Calculations on hydrogen interstitial (H_i) in a-In-Ga-Zn-O with In:Ga:Zn = 1:2:1 (S8 (171-atom structural model)) with HSE06 (relaxed in HSE06) + transition-state theory with r2SCAN prefactors (remark: a learned potential made the glass; the activation energy is too high, to judge by measurements) yield a base-10 logarithm of the defect diffusivity in cm²/s at 100 °C in the +1 charge state of -20.7, a base-10 logarithm of the defect diffusivity in cm²/s at 200 °C in the +1 charge state of -16.5, a base-10 logarithm of the defect diffusivity in cm²/s at 300 °C in the +1 charge state of -13.9 and a base-10 logarithm of the defect diffusivity in cm²/s at 400 °C in the +1 charge state of -12.0. Calculations on a Ga atom (bonded to 4 O; 3.67 Å from the defect) at an O vacancy (charge +2; the missing O was bonded to 1 Ga and 3 Zn; nearest metals Zn at 2.2 Å, Ga at 2.3 Å, Zn at 2.5 Å, Zn at 2.6 Å and Ga at 3.1 Å) in amorphous In-Ga-Zn oxide (In:Ga:Zn = 1:3:6) with HSE06 on r2SCAN geometries (remark: such values missed their lab check; a learned potential made the glass; includes a lasting rearrangement of the glass) yield a ⁷¹Ga quadrupole coupling constant (C_Q) of 12.8 MHz. With r2SCAN+rVV10, we obtain for the reaction GaCl2* → GaCl* + Cl* (decomposition of an adsorbed fragment; the group's Cl moves to a surface N atom that is two bonds from its site, and its Ga atom bonds to a surface Ga atom that is three or more bonds from its site) at two bonded surface atoms (Ga-H and N-GaCl2) on otherwise clean GaN(10-10) surface (slab model with a 1.32 nm² lateral cell) (remark: this method missed its lab check on barriers; a higher saddle may lie on the way; a spin crossing wasn't calculated; the surface rearranged as it relaxed) an activation energy of 2.81 eV and a backward reaction barrier of 0.37 eV. Calculations on gaseous CoCl2(tmeda) (name: dichloro(tetramethylethylenediamine)cobalt) with G0W0@ωB97X-D3(BJ)//ωB97X-D3(BJ) (remark: not checked against measurements) yield a negative of the energy of occupied level 43 relative to vacuum, counted from the highest, degenerate levels grouped of 23.6 eV, a negative of the energy of occupied level 44 relative to vacuum, counted from the highest, degenerate levels grouped of 23.7 eV, a negative of the energy of occupied level 45 relative to vacuum, counted from the highest, degenerate levels grouped of 25.2 eV, a negative of the energy of occupied level 46 relative to vacuum, counted from the highest, degenerate levels grouped of 29.5 eV and a negative of the energy of occupied level 47 relative to vacuum, counted from the highest, degenerate levels grouped of 30.0 eV. With harmonic transition-state theory on optB88-vdW//rev-vdW-DF2, we obtain for the elementary step Ru(acac)2(CO)$_{2}$* → Ru(CH$_{3}$C(O)CHC(CH$_{2}$)O)(acac)(CO)$_{2}$* + H* on Ru(0001) with 5.0 O nm⁻² preadsorbed (1.59 nm² cell, acac: acetylacetonate) (remark: the same calculation in rev-vdW-DF2 missed its lab check on clean surfaces' barriers; may be too fast, as any rise to the separated fragments isn't counted) a lg(k$_{fwd}$/s⁻¹) at 200 °C of 11.7, a lg(k$_{fwd}$/s⁻¹) at 300 °C of 11.8 and a lg(k$_{fwd}$/s⁻¹) at 400 °C of 11.9. With LAK ΔSCF on r2SCAN geometries, we obtain for an O atom (neighbours Zn at 1.98 Å (which has 5 O), Zn at 1.99 Å (5 O), In at 2.09 Å (6 O), In at 2.40 Å (5 O); 2.6 Å from the defect) at an O vacancy holding one H (charge -1; as H on metal; the missing O was bonded to 1 In and 2 Ga; nearest metals Ga at 1.7 Å, Ga at 1.8 Å, In at 2.4 Å, Zn at 2.8 Å and Zn at 3.2 Å) in amorphous form of InGaZnO$_{4}$ (remark: not checked against measurements; a learned potential made the glass; metals trap two of the electrons, and in HSE06 such forms are almost never as stable as charge +1; without the cell's charged background, about 0.2 eV higher per unit of positive charge) an O 1s XPS binding energy shift vs. the mean over O atoms in the defect-free film of -0.55 eV. With ωB97M-V/SMD//B3LYP-D4, we obtain for the wet-etch step in which aqueous HF$_{2}$⁻ breaks the SiH-Si dimer backbond of the H-capped Si9 cage cut from Si(100) (plus 3 explicit H2O, etchant conc. 1 M, proceeding associatively) (remark: this method missed its lab check) a complexation free energy at 25 °C (reactant complex minus separated reactants) of 29.2 kJ mol⁻¹, a ΔG$_{TS1}$ vs. isolated reactants (Si–F bond making plus 2 H transfers, T = 25 °C) of 68.2 kJ mol⁻¹, a relative Gibbs energy of the intermediate adduct (25 °C, separated reactants taken as zero) of 60.2 kJ mol⁻¹, a free energy of the second transition state (Si–Si bond breaking with hydrogen transfer) with respect to the isolated reactants at 25 °C of 103.2 kJ mol⁻¹ and a ΔG$_{PC}$ relative to isolated reactants (T = 25 °C) of -58.0 kJ mol⁻¹. With HSE06 (partly with r2SCAN force constants) + T-matrix and Boltzmann transport, we obtain for a substitutional magnesium impurity at the hafnium site in monoclinic HfO$_{2}$ (q = +1, S = 1/2, n$_{def}$ = 1 × 10²⁰ cm⁻³, no scattering by free electrons or holes) (remark: the same calculation in r2SCAN missed its lab check on dopants that give free carriers; the defect's scattering is probably a little low; leaves out scattering by the defect's spin or reorientation; the host's anharmonic force constants fit less well than usual) an average phonon-defect scattering rate at 1.5 THz due to force-constant changes only of 30 ns⁻¹, an average phonon-defect scattering rate at 2 THz due to force-constant changes only of 150 ns⁻¹, an average phonon-defect scattering rate at 3 THz due to force-constant changes only of 97 ns⁻¹, an average phonon-defect scattering rate at 4 THz due to force-constant changes only of 100 ns⁻¹, an average phonon-defect scattering rate at 6 THz due to force-constant changes only of 130 ns⁻¹ and an average phonon-defect scattering rate at 8 THz due to force-constant changes only of 130 ns⁻¹. With r²SCAN, we obtain for polar orthorhombic (Pca21) ZrO2 with Sn on 6.25% of the cation sites ((001) film at -2% biaxial strain, one quasi-random Zr30Sn2O64 cell, single domain, axis 1 the long one and 3 along the polarization as counted from fluorite) (remark: not checked against measurements) a second-order elastic constant C44 of 91 GPa, a second-order elastic constant C55 of 92 GPa and a second-order elastic constant C66 of 140 GPa. Calculations on the complex formed by a substitutional fluorine impurity at the oxygen site and a vacancy on the lanthanum sublattice in hexagonal La$_{2}$O$_{3}$ (space group P-3m1) (charge -3, spin 1/2, on the O site with 4 La at a mean 2.39 Å, about Cs symmetry, nucleus: O with 4 La at 2.33 to 2.43 Å, 2.43 Å from the atom with the most spin, mean of 2 alike) with r2SCAN on HSE06 geometries yield a ¹⁷O C$_{Q}$ of 0.92 MHz and a N↑ − N↓ in the atom's Voronoi cell of 0.065 electrons. With optB88-vdW on rev-vdW-DF2 geometries, we obtain for an ordered monolayer of the alcohol C10H5F17O (R-OH → RO* + ½ H2, R = 1H,1H,2H,2H-perfluorodecyl) on bare Au(111) (2.75 molecules per nm², 1 per cell) (remark: not checked against measurements; noisy by about 0.05 eV; without the herringbone reconstruction) a work function Φ of the uncoated substrate of 5.49 eV. With r²SCAN, we obtain for an O atom (bonded to 3 In; to 4 In without the defect; 3.48 Å from the defect) at an O vacancy (charge +2; the missing O was bonded to 2 In and 1 Ga; nearest metals In at 2.3 Å, Ga at 2.3 Å, In at 2.4 Å, Ga at 3.2 Å and In at 3.4 Å) in amorphous In-Ga-O with In:Ga = 3:1 (remark: not checked against measurements; a learned potential made the glass; includes a lasting rearrangement of the glass; without the cell's charged background, about 0.2 eV higher per unit of positive charge; with the core hole its sign may differ) an initial-state O 1s core-level shift (CLS) from the mean O binding energy in the defect-free film of -0.13 eV and an initial-state ΔBE(O 1s) vs. the same atom without the defect of -0.17 eV. With rev-vdW-DF2//r2SCAN+rVV10, we obtain for the reaction Ga-O-H* + SiH(NMe2)3 → Ga-O-SiH(NMe2)2* + HNMe2 (next cycle's ligand exchange; following O-H* + GaMe3 → O-GaMe2* + CH4 and then O-GaMe2* + H2O → O-GaMe(OH)* + CH4 and then O-GaMe(OH)* + H2O → O-Ga(OH)2* + CH4; the grafted Ga is bonded to one O and one OH of the surface) on α-cristobalite SiO2(101) with 4.9 single silanols per nm² (1.63 nm² cell) (remark: not checked against measurements; includes a rearrangement of the surface; the starting surface has a lower form) an adsorption energy prior to reaction (negative values indicate binding) of -1.21 eV. Calculations on the band of the rock of NH2 bonded to Si (the higher in wavenumber of 2 such; 2 modes per cell) at the reacting site after the step N-H* + MoCl5 → N-MoCl4* + HCl on β-Si$_{3}$N$_{4}$(0001) with NH$_{2}$ and NH coverages of 6.0 and 6.0 nm⁻² (computational cell 1.5 nm² in area) with PBEsol (remark: not checked against measurements; other bonds also changed, which the equation doesn't show; the product may have lower forms) yield an absolute IR intensity A per cell (E-field perpendicular to the surface) of 9.2 km/mol. Calculations on the etch reaction NiO(s) + 2 HCl(g) + 2 PMe3(g) → NiCl2(PMe3)2(g) + H2O(g) of NiO bulk (space group Fm-3m) with RPBE//r2SCAN+rVV10 (remark: only r2SCAN+rVV10 has a lab check's verdict; another spin state is close in energy) yield an overall reaction energy per removed atom of -2.80 eV. With r2SCAN on r2SCAN+rVV10 geometries, we obtain for a surface N atom (bonded to 5 Ti, and to Ni of the adsorbate; 0.1 Å below the adsorbate-free surface's top heavy atom) beside reacted NiCp2 (split into C5H5Ni (on N) and C5H5 (on Ti)) on bare TiN(100) surface (surface coverage 0.86 nm⁻²) (remark: other products may be lower) a Bader charge on N in the ground state of -1.68 e and a Bader charge of N with the core hole (hole charge included) of -1.43 e. With HISS, we obtain for O vacancy with 2 added H atoms near the monoclinic HfO$_{2}$(001)/amorphous SiO$_{2}$ interface (6.2 angstroms inside the SiO$_{2}$ (amorphous) from interface 1) (remark: one site in one model; a metastable level in HSE06; the passivant doesn't stay bonded at the defect; includes a wider rearrangement of the stack; an unsure charge correction; its depth differs with its charge; the same calculation in HSE06 missed its lab check) a CTL (+4/+2) relative to the m-HfO$_{2}$ VBM of 4.64 eV. Calculations on aqueous Si-C bond scission in Si(OSiH$_{3}$)(OH)$_{2}$-CH$_{3}$ (low-k OSG cluster model) by 2 HF (3 extra explicit H2O, [preassociated etchant] = 1 M, associative mechanism) with LC-ωPBE-D3(BJ)/SMD//B3LYP-D4 (remark: this method missed its lab check) yield a free energy of activation ΔG$_{act}$ (25 °C, max. rise from reactants or any prior minimum) of 172.9 kJ mol⁻¹ and a log₁₀(k$_{TST}$/s⁻¹) per bond (25 °C, [preassociated etchant] = 1 M) of -17.5. Calculations on the loss of O⁻ from MoO$_{2}$Cl$_{2}$(AsH$_{3}$) on gas-phase electron attachment to leave neutral MoOCl$_{2}$(AsH$_{3}$) with CCSD(T)//ωB97X-D3(BJ) (remark: not checked against measurements; some of this molecule's thresholds have a large triples correction; a ground state's spin is unsure) yield a 0 K thermochemical threshold energy of 4.31 eV. Calculations on the complex formed by a substitutional chlorine impurity at the oxygen site and a substitutional nitrogen impurity at the oxygen site in alpha-Al$_{2}$O$_{3}$ (ground-state configuration in each charge state) with HSE06 (remark: not checked against measurements) yield a relaxation volume of the defect with charge 0 of 13.8 Å^3, a slope of the defect formation energy versus biaxial strain in the (001) plane (tensile positive) for charge state 0 of -349 meV/%, a minimum ∂E$_{form}$/∂ε over orientations, uniaxial tension along [100] with lateral relaxation, charge state 0 of -137 meV/% and a maximum ∂E$_{form}$/∂ε over orientations, uniaxial tension along [100] with lateral relaxation, charge state 0 of -105 meV/%. Calculations on the complex formed by a substitutional lanthanum impurity at the zirconium site and a vacancy on the oxygen sublattice in ordered Hf$_{0.5}$Zr$_{0.5}$O$_{2}$ (space group Pc) (polar orthorhombic phase, Hf and Zr in alternate (001) planes, charge -3, on the O site with 2 Zr at 2.04 to 2.16 Å and 1 Hf at 2.13 Å, atom: Zr with 6 O at 2.11 to 2.35 Å, 2.1 Å from the defect) with r2SCAN ΔSCF (remark: such values missed their lab check, which had only other elements) yield a Zr 3d binding energy shift with respect to the pristine bulk of -2.66 eV, a Zr 3d initial-state CLS vs. defect-free bulk of -1.51 eV and a screening contribution to the Zr 3d binding-energy shift with respect to the pristine crystal of -1.15 eV. With r2SCAN on r2SCAN+rVV10 geometries, we obtain for an F atom (in CF; bonded to C) of reacted CF2 (split into CHFO (with OH from the slab, on Zr) and F (on Zr)) on hydroxylated monoclinic ZrO2(-111), with 4.5 bridging OH per nm² (coverage 0.75 per nm²) (remark: other products may be lower; less sure, as electrons probably drifted into a level that the hole pulls down) a Bader charge of F with the core hole (hole charge included) of 0.04 e and an adsorbate Bader electron gain in the core-hole state (overstates charge transfer) of 0.43. With HSE06 ΔSCF, we obtain for a Si atom (bonded to 4 O at 1.58 to 1.76 Å; 2.4 Å from the defect's centre; 6.0 Å into the amorphous SiO2 from the other interface) at interstitial H (charge +1; 4.9 Å into the amorphous SiO2 from the interface) in a stack of SiO$_{2}$/Si$_{0.75}$Ge$_{0.25}$(110) system with the in-plane lattice parameter fixed to that of Si (remark: atoms' shifts narrowly missed their lab check; one small model of the interface; the frozen core made Si's shifts 12% too large in test molecules) a Si 2p CLS vs. the same atom with the defect absent of 2.00 eV. With HSE06, we obtain for ruthenium interstitial migration in anatase O$_{2}$Ti (space group I4$_{1}$/amd) (path: the lowest for long-range travel, charge +4) (remark: a rival form or path lies close; the supercell may bias an open shell's anisotropy; not checked against measurements) a strain derivative of the migration barrier for biaxial strain in the (001) plane (tensile positive) of 126 meV/%, a minimum strain derivative of the migration barrier over orientations, uniaxial stress along [100] (tensile strain positive) of 7 meV/% and a maximum strain derivative of the migration barrier over orientations, uniaxial stress along [100] (tensile strain positive) of 93 meV/%. Calculations on an O atom (bonded to 1 Ta at 1.86 Å and 1 Al at 1.91 Å with an angle of 109°; bonded to the added Ta; 4.1 Å into the amorphous Al2O3 from the electrode's outer plane) at Ta on Al's site (2.4 Å into the amorphous Al2O3 from the electrode's outer plane) in a stack of TaN(001)/a-Al$_{2}$O$_{3}$/TaN(001) MIM structure with 4.8 added oxygen atoms per nm² with PBEsol ΔSCF on r2SCAN geometries (remark: atoms' shifts narrowly missed their lab check; one small model of the interface; the stack has a lower, rebuilt form; the shift's zero is unsure by a few tenths of an eV) yield an O 1s core-level shift relative to the mean binding energy 3 to 5.5 Å from the metal in defect-free amorphous Al$_{2}$O$_{3}$ of -0.98 eV, an initial-state contribution to the O 1s core-level shift relative to the average line 3 to 5.5 Å from the metal in defect-free amorphous Al$_{2}$O$_{3}$ of 0.24 eV and a final-state term of ΔE$_{B}$(O 1s) relative to the mean E$_{B}$ at 3–5.5 Å from the metal in defect-free amorphous Al$_{2}$O$_{3}$ of -1.22 eV. With r2SCAN+rVV10, we obtain for a C atom (in C2H5; bonded to 3 H and C; one of 2 alike) of the adsorbed product of the step ZnEt* → Zn* + Et* (earlier: ZnEt2 dissociates at its bond to Et) on clean Rh(111) surface (surface coverage 1.01 nm⁻²) (remark: the product may have lower forms) a length of the C–H bond of 1.10 Å, a d(C–C) of 1.51 Å and a vertical distance above the highest heavy atom of the adsorbate-free surface of 2.8 Å. Calculations on a regular Al–O bond near the a-Al$_{2}$O$_{3}$/SnO(001) interface (0.4 Å into the amorphous Al2O3 from interface 1, total charge 0, reaction: Al-O + H2 → Al-H + H-O) with HSE06+D3(BJ) (remark: one path at one site in one model; an end point may not be fully relaxed; may include a change elsewhere in the stack; not checked against measurements) yield an E$_{a}$ (forward) of 0.35 eV. With ωB97X-D3(BJ), we obtain for the reactant complex of the gas-phase protolysis WOF4 + (CH3)2NNH2 → WO(CH3N(CH3)NH)F3 + HF (singlet) a W–F separation for the bond that undergoes scission in the reaction of 1.87 Å, a W-F MBO (bond broken on reaction) of 0.94, a H–N separation for the bond that undergoes scission in the reaction of 1.01 Å, a H-N MBO (bond broken on reaction) of 0.98, a r_W–N (bond formed during the reaction) of 2.48 Å and a MBO of the W–N bond that forms in the reaction of 0.28. Calculations on Li on Mg's site next to Na on Mg's site in MgO (space group Fm-3m) (in its lowest form at each charge) with HSEsol (remark: the supercell may bias an open shell's anisotropy; not checked against measurements) yield a min. slope of formation energy vs. (001) biaxial tensile strain across orientational variants of the defect, q = -1, E$_{F}$ = VBM of -97 meV/%, an upper bound over defect orientations of the formation energy change per unit tensile biaxial strain in the (001) plane, charge -1, Fermi level at VBM of -77 meV/%, a lowest slope of formation energy vs. tensile strain among defect orientations, uniaxial stress along [110], charge -1, Fermi level at the valence band maximum of -66 meV/% and a max ∂E$_{form}$/∂ε for [110] uniaxial stress, tension positive, maximum taken over orientations, charge state q = -1, ε$_{F}$ = VBM of -12 meV/%. Calculations on a 3-atom Zn cluster on graphene (lowest flat-lying form) with r2SCAN+rVV10 yield a smallest Zn-Zn separation within the cluster of 2.71 Å, a closest contact with a surface C atom of 3.48 Å, a sum of the Bader charges of the cluster atoms of 0.05 e, a Hirshfeld net spin population N↑ − N↓ of the cluster of 0.0 μB and an adhesion energy relative to the free cluster frozen in its supported geometry (positive = bound) of 0.47 eV. With r²SCAN, we obtain for a Ga atom (bonded to 4 O; 3.98 Å from the defect) at an O vacancy (charge 0; the missing O was bonded to 3 Ga; nearest metals Ga at 1.6 Å, Ga at 1.8 Å, Ga at 2.1 Å, Ga at 3.1 Å and Ga at 3.3 Å) in amorphous Ga2O3 (remark: not checked against measurements; a learned potential made the glass; with the core hole its sign may differ) an initial-state Ga 1s core-level shift (CLS) from the mean Ga binding energy in the defect-free film of 0.11 eV and an initial-state ΔBE(Ga 1s) vs. the same atom without the defect of 0.17 eV. With HSE06 on r2SCAN geometries, we obtain for an O atom (bonded to 4 In; 3.34 Å from the defect) at an O vacancy with one H 2.3 Å away (charge -1; as H on metal; the missing O was bonded to 1 In and 2 Zn; the metals nearest to the vacant site are Zn at 1.5 Å, Zn at 1.6 Å, In at 1.8 Å, In at 3.0 Å and In at 3.7 Å) in amorphous In-Zn oxide (In:Zn = 5:1) (remark: such values missed their lab check; a learned potential made the glass; it may ionize in a larger cell; metals trap two of the electrons, and in HSE06 such forms are almost never as stable as charge +1) an electric quadrupole coupling constant C_Q of the O-17 nucleus of 2.24 MHz.